Simulation summary

compound & functional & ρλ along the c-axis [10⁻¹⁶ Ω m²] \\
\hline
hexagonal tantalum diboride & PBEsol & 5.563 \\